Simulation summary

compound, symmetry, system, functional, remark, result, experimental value
SnWO5, I4mm, -, r2SCAN, without LO-TO splitting, top zone-centre optical mode 1040 1/cm, -
bcc Fe, Im-3m, -, PBE, -, bulk modulus 187 GPa, bulk modulus 160 GPa (bcc)
NaY2ScS4, C2/m, +1.5% uniaxial strain along [010], r2SCAN, "doubtful: the average over energy may be far from the value at the Fermi level itself, and can even change the other way", average DOS within approximately ±0.2 eV of the Fermi level 0.340 states/eV per atom, -
Hf2Zr3CN4, R-3m, -, r2SCAN, -, "mass per unit volume 9.642 g/cm³; mean nearest-neighbour (NN) spacing 2.284 Å; cell length a 3.242 Å; c-axis lattice parameter 39.67 Å; ⟨d_NN⟩ (Zr site, 6-fold coordination) 2.295 Å", -
GeSb2S2Te2, -, 2D sheet, LDA, doubtful, average electron effective mass 0.12 m_0, -
La2FeScO6, P4/mmm, -, AM05, doubtful, highest spin moment of any atom 2.216 μB, -
body-centered tetragonal ZnO, -, at a pressure of 1.5 GPa, r2SCAN, -, calculated E_g 1.21 eV, ZnO (P63mc) at ambient pressure: band gap 3.44 eV (0 K)
orthorhombic SrSnO3, Pnma, -, revPBE+D3(BJ), -, average electron effective mass 0.40 m_0, -